Computed values

Task: estimate the r²SCAN result for ZrPdSn in #186.
Answer: lattice constant a 4.500 Å, lattice constant c 6.939 Å, density 8.635 g/cm³ and mean distance to the nearest neighbour 2.739 Å
When ZrPdSn (AgAsMg type, F-43m) is measured, the density is 8.32 g/cm³ (powder, X-ray density).